Calculations on the Mössbauer signal from 119Sn nuclei in chromium tin fluoride CrSnF4 [I4_1md] with r2SCAN yield an isomer shift against CaSnO3 or SnO2 (Sn) of 4.31 mm/s, a quadrupole splitting (Sn) of 0.59 mm/s, a field gradient Vzz (Sn) of 6.21 ×10²¹ V/m² and a field gradient's asymmetry (Sn) of 1.
With r2SCAN+rVV10, we obtain for the Mössbauer signal from 119Sn nuclei in Sn2Te2Se [R-3m] an isomer shift against CaSnO3 or SnO2 (Sn) of 2.59 mm/s, a quadrupole splitting (Sn) of -0.04 mm/s, a field gradient Vzz (Sn) of 0.50 ×10²¹ V/m² and a field gradient's asymmetry (Sn) of 0.00.
Calculations on the 119Sn Mössbauer spectrum of Ba4Ga3Sn [Pmm2] with r2SCAN yield an isomer shift against CaSnO3 or SnO2 (Sn) of 1.94 mm/s, a quadrupole splitting (Sn) of 0.83 mm/s, a field gradient Vzz (Sn) of -8.80 ×10²¹ V/m² and a field gradient's asymmetry (Sn) of 0.92.
Calculations on the Mössbauer signal from 119Sn nuclei in intermetallic Ca8AlSn2 [Immm] with r2SCAN yield an isomer shift against CaSnO3 or SnO2 (Sn) of 1.74 mm/s, a quadrupole splitting (Sn) of 0.60 mm/s, a field gradient Vzz (Sn) of -7.28 ×10²¹ V/m² and a field gradient's asymmetry (Sn) of 0.10.
With r2SCAN, we obtain for the Mössbauer signal from 119Sn nuclei in intermetallic Sr2Au6ZnSn [C2/m] an isomer shift against CaSnO3 or SnO2 (Sn) of 1.84 mm/s, a quadrupole splitting (Sn) of 0.84 mm/s, a field gradient Vzz (Sn) of -10.1 ×10²¹ V/m² and a field gradient's asymmetry (Sn) of 0.17.
With r2SCAN, we obtain for the Mössbauer signal from 119Sn nuclei in intermetallic NbFe4Sn [F-43m] an isomer shift against CaSnO3 or SnO2 (Sn) of 1.23 mm/s and a quadrupole splitting (Sn) of 0.00 mm/s.
Calculations on the Mössbauer signal from 119Sn nuclei in intermetallic MnRhSn [P6_3/mmc] with r2SCAN yield an isomer shift against CaSnO3 or SnO2 (Sn) of 1.45 mm/s, a quadrupole splitting (Sn) of -1.24 mm/s, a field gradient Vzz (Sn) of 14.9 ×10²¹ V/m² and a field gradient's asymmetry (Sn) of 0.00.
Calculations on the Mössbauer signal from 119Sn nuclei in barium nickel tin nitride Ba2Ni2Sn2N [C2/m] with r2SCAN yield an isomer shift against CaSnO3 or SnO2 (Sn) of 1.98 mm/s, a quadrupole splitting (Sn) of -0.64 mm/s, a field gradient Vzz (Sn) of 7.50 ×10²¹ V/m² and a field gradient's asymmetry (Sn) of 0.36.
With r2SCAN, we obtain for the 119Sn Mössbauer spectrum of Ti3Co2Sn3 [P-62m] an isomer shift against CaSnO3 or SnO2 (Sn) of 1.70 mm/s, a quadrupole splitting (Sn) of 1.04 mm/s, a field gradient Vzz (Sn) of -11.9 ×10²¹ V/m² and a field gradient's asymmetry (Sn) of 0.56.
With r2SCAN, we obtain for the Mössbauer signal from 119Sn nuclei in intermetallic La2Au15Sn2 [R-3m] an isomer shift against CaSnO3 or SnO2 (Sn) of 2.39 mm/s, a quadrupole splitting (Sn) of 1.45 mm/s, a field gradient Vzz (Sn) of -17.4 ×10²¹ V/m² and a field gradient's asymmetry (Sn) of 0.00.
Calculations on the Mössbauer signal from 119Sn nuclei in Sr2SnSe2S2 [P2_1/m] with r2SCAN+rVV10 yield an isomer shift against CaSnO3 or SnO2 (Sn) of 1.34 mm/s, a quadrupole splitting (Sn) of -0.29 mm/s, a field gradient Vzz (Sn) of 3.14 ×10²¹ V/m² and a field gradient's asymmetry (Sn) of 0.91.
Calculations on the Mössbauer signal from 119Sn nuclei in scandium hafnium tin carbide Sc2Hf2Sn2C [I4/mmm] with r2SCAN yield an isomer shift against CaSnO3 or SnO2 (Sn) of 1.74 mm/s, a quadrupole splitting (Sn) of 0.43 mm/s, a field gradient Vzz (Sn) of -5.22 ×10²¹ V/m² and a field gradient's asymmetry (Sn) of 0.00.
With r2SCAN, we obtain for the 119Sn Mössbauer spectrum of Ti5Al2Sn [I4/mmm] an isomer shift against CaSnO3 or SnO2 (Sn) of 1.48 mm/s, a quadrupole splitting (Sn) of -0.09 mm/s, a field gradient Vzz (Sn) of 1.03 ×10²¹ V/m² and a field gradient's asymmetry (Sn) of 0.00.
Calculations on the Mössbauer signal from 119Sn nuclei in yttrium tin telluride Y2SnTe [P4/mmm] with r2SCAN+rVV10 yield an isomer shift against CaSnO3 or SnO2 (Sn) of 1.90 mm/s, a quadrupole splitting (Sn) of 0.13 mm/s, a field gradient Vzz (Sn) of -1.57 ×10²¹ V/m² and a field gradient's asymmetry (Sn) of 0.00.
Calculations on the 119Sn Mössbauer spectrum of AuScSnSe3 [Pnma] with r2SCAN+rVV10 yield an isomer shift against CaSnO3 or SnO2 (Sn) of 2.99 mm/s, a quadrupole splitting (Sn) of -1.20 mm/s, a field gradient Vzz (Sn) of 13.2 ×10²¹ V/m² and a field gradient's asymmetry (Sn) of 0.77.
Calculations on the Mössbauer signal from 119Sn nuclei in Fr2SnPo3 [C2/m] with r2SCAN+rVV10 yield an isomer shift against CaSnO3 or SnO2 (Sn) of 1.96 mm/s, a quadrupole splitting (Sn) of 0.92 mm/s, a field gradient Vzz (Sn) of -10.3 ×10²¹ V/m² and a field gradient's asymmetry (Sn) of 0.72.